DFT results

Q: What does r²SCAN+rVV10 give for the etch step *In + *AsH2 + HBr(g) → *In-Br + AsH3(g) (HBr turning AsH2 into AsH3; once the site has reacted with 2 HBr) on InAs(110) (clean surface) (cell area 1.57 nm²) (remark: the saddle covers only a later part of the step)?
A: The In-Br distance at the transition state (a bond that the reaction forms) is 2.83 Å, the As-H distance at the transition state (a bond that the reaction forms) is 2.37 Å, the Br-H distance at the transition state (a bond that the reaction breaks) is 1.48 Å, the As-In distance at the transition state (a bond that the reaction breaks, shorter of two) is 2.69 Å and the As-In distance at the transition state (a bond that the reaction breaks, longer of two) is 3.49 Å.